Calculated properties

Compound	Space group	Case	Method	Remark	Result
OH- and H-passivated Si(100)-2×1 with one of each per dimer, lined up on opposite sides of the dimer row	-	reaction O-H* + O-Ti(NMe2)3* → (O)2Ti(NMe2)2* + HNMe2 (later ligand exchange; following O-H* + Ti(NMe2)4 → O-Ti(NMe2)3* + HNMe2; the grafted Ti is bonded to one O of the surface), cell area 1.18 nm²	HSE06-D3(BJ)//r²SCAN+rVV10 with a ωB97M-V cluster correction	r2SCAN+rVV10 missed its lab check on barriers; may be largely strain; the saddle covers only part of the step	reaction barrier 0.26 eV; reverse barrier from the adsorbed products 0.78 eV; overall barrier E$_b$ (biggest climb from any state to a downstream state, up to and including desorption) 0.42 eV
gaseous trimethylaluminium (AlMe3)	-	Al atom (bonded to 3 C), single molecule in vacuum	CCSD(T) with a fixed core hole on r²SCAN+rVV10 geometries	its lab check passed, but lacked some of these elements	E$_B$(Al 2p3/2) − E$_B$(Al 2p3/2 of Al bonded to 3 Cl in gas-phase AlCl$_3$) -3.20 eV
supported Mn_6 cluster on a single layer of MoTe$_2$	-	-	r²SCAN+rVV10	this method missed its lab check; reactions weren't searched for, so a lower one may exist	energy of the surface-bond-breaking configuration relative to the lowest-energy intact configuration -6.13 eV
fluorinated beta-Ga$_2$O$_3$(010), 11.6 F/nm²	-	ligand transfer F* + AlCl(CH3)2 → Cl* + AlF(CH3)2, which hands Cl to a top Ga atom (originally bonded to 3 F and 2 O), 1.37 nm² supercell	rev-vdW-DF2//r²SCAN+rVV10	not checked against measurements; the surface is metastable, as it has a lower form	reactant adsorption energy before reaction (negative means binding) -1.99 eV; E(adsorbed products) − E(separated reactants) -1.91 eV
H/Mo(110) at a coverage of 28.6 atoms/nm²	-	recoil ejection of H from the surface, T = 0 K, cell area A = 0.84 nm², E$_{recoil}$ = 2.838 eV, outward and ⊥ surface, outermost H bound to 1 surface Mo, single trajectory	r²SCAN molecular dynamics	-	out-of-plane kinetic energy of the hydrogen atom at 2.45 fs 1.93 eV; out-of-plane kinetic energy of the hydrogen atom at 5.79 fs 0.79 eV; out-of-plane kinetic energy of the hydrogen atom at 10.91 fs 0.33 eV; out-of-plane kinetic energy of the hydrogen atom at 18.14 fs 0.16 eV; out-of-plane kinetic energy of the hydrogen atom at 28.68 fs 0.11 eV; out-of-plane kinetic energy of the hydrogen atom at 40.38 fs 0.09 eV
reaction ZrCp2Cl2* + AlH3* → ZrCp2Cl* + AlH3Cl* on Al-terminated D023-ZrAl3(110)	-	-	harmonic transition-state theory on RPBE//rev-vdW-DF2	-	log10 of the forward rate constant in s⁻¹ at 200 °C, per site at unit coverages 0.3; log10 of the forward rate constant in s⁻¹ at 300 °C, per site at unit coverages 2.2; log10 of the forward rate constant in s⁻¹ at 400 °C, per site at unit coverages 3.6; log10 of the backward rate constant in site⁻¹ s⁻¹ at 300 °C and unit coverages 3.2
4H-SiC(0001) fully OH-covered, one OH per top Si atom	-	reaction O-H* + InMe3 → O-InMe2* + CH4 (first ligand exchange), cell area 0.98 nm²	HSE06-D3(BJ)//r²SCAN+rVV10	on the hexagonally stacked one of this polytype's two terraces	position of the reacted slab's lowest empty electronic state relative to E$_{vac}$ after release of any product gas -2.96 eV
monoclinic hafnium(IV) oxide	P2$_1$/c, No. 14	substitutional Sr on the Hf site adjacent to substitutional Ta on the Hf site, charge 0, spin 1/2, about C1 symmetry, nucleus: O with 1 O at 2.08 Å and 4 Hf at 2.19 to 2.46 Å, 2.08 Å from the atom with the most spin	HSE06	-	isotropic ¹⁷O HFCC -81.2 MHz; A$_{dip}$(¹⁷O) (A∥ = A$_{iso}$ + 2A_dip) -69.0 MHz; ¹⁷O nuclear quadrupole coupling e²Qq/h -6.36 MHz; EFG asymmetry parameter η 0.05; ∫(ρ↑ − ρ↓) dV over the atom's Voronoi cell 0.421 electrons; l = 0 projected spin population in the atom's PAW sphere 0.013 electrons
amorphous In-Zn oxide (In:Zn = 1:1)	-	O atom (bonded to 3 In and 1 Zn; 2.92 Å from the defect) at an O vacancy holding one H (charge +1; as H on metal; the missing O was bonded to 2 In and 2 Zn; nearest metals Zn at 1.9 Å, In at 2.1 Å, In at 2.2 Å, Zn at 2.3 Å and Zn at 3.0 Å)	LAK on r²SCAN geometries	such values missed their lab check; a learned potential made the glass	oxygen-17 quadrupolar coupling C_Q -1.63 MHz
ZnF$_2$ (110) with one ZnF$_2$ unit added	-	ligand transfer F* + Hhfac → hfac* + HF, which hands hfac to the added Zn atom (originally bonded to 5 F), 1.65 nm² supercell	rev-vdW-DF2//r²SCAN+rVV10	not checked against measurements	ΔE$_{min}$ of the bound states found relative to the separated reactants -1.70 eV; reaction energy from the most strongly bound state found to the separated products 0.97 eV
amorphous indium gallium zinc oxide with an atomic ratio of In:Ga:Zn = 2:3:1	-	O atom (bonded to 2 In and 1 Ga; 3.14 Å from the defect) at an O vacancy (charge +2; the missing O was bonded to 1 In and 2 Ga; nearest metals Ga at 2.0 Å, In at 2.0 Å, Ga at 3.0 Å, Ga at 3.1 Å and Ga at 3.5 Å)	r2SCAN	such values missed their lab check; a learned potential made the glass	oxygen-17 quadrupolar coupling C_Q 4.59 MHz; EFG asymmetry parameter η 0.24
Si(001)/SiO$_2$/ZrO$_2$ stack	-	O atom (bonded to 2 Si at 1.65 to 1.66 Å with an angle of 140°; 2.6 Å from the defect's centre; 2.9 Å into the amorphous SiO2 from the Si/SiO2 interface at the channel's upper face) at an O vacancy (charge 0; 2.2 Å into the amorphous SiO2 from the Si/SiO2 interface at the channel's upper face) in a stack	HSE06 ΔSCF	atoms' shifts narrowly missed their lab check; one small model of the interface	O 1s CLS vs. the average BE in the interior of the defect-free a-SiO$_2$ layer atop the channel -0.36 eV